Calculated properties

crystal & symmetry & theory & remark & mixing enthalpy with respect to I41/a PbWO$_{4}$ and I41/a PbMoO$_{4}$ [meV per atom] \\
\hline
Pb2MoWO8 & I-4 & DFT-r2SCAN & doubtful: it includes the strain energy of another functional's geometry & 0.163 \\